Computed values

According to HSE06 on r2SCAN geometries, an O atom (bonded to 1 In and 2 Ga; 2.62 Å from the defect) at an O vacancy (charge +2; the missing O was bonded to 1 In and 2 Ga; nearest metals Ga at 2.2 Å, In at 2.5 Å, Ga at 2.7 Å, Ga at 3.2 Å and In at 3.7 Å) in amorphous InGaZnO4 (cooled at 3 K/ps) (remark: such values missed their lab check; a learned potential made the glass; includes a lasting rearrangement of the glass) has a nuclear quadrupole coupling constant C_Q of ¹⁷O of 5.54 MHz.